Computed values

Sc$_{2}$Au$_{2}$CuAg [I4/mmm, tetragonal]
functional: r2SCAN+SOC
mean density of states in a window of roughly ±0.4 eV centred on E$_{F}$: 0.335 states/eV per atom

YLu$_{2}$Cd$_{3}$ [P-3m1, trigonal]
functional: DFT-LDA
mean density of states in a window of roughly ±0.4 eV centred on E$_{F}$: 0.852 states/eV per atom

Cd$_{3}$Pt$_{2}$Au [P4/mmm, tetragonal]
functional: rev-vdW-DF2
mean density of states in a window of roughly ±0.4 eV centred on E$_{F}$: 0.282 states/eV per atom

TiAu$_{4}$ [I4/m, tetragonal]
functional: BEEF-vdW
mean density of states in a window of roughly ±0.4 eV centred on E$_{F}$: 0.846 states/eV per atom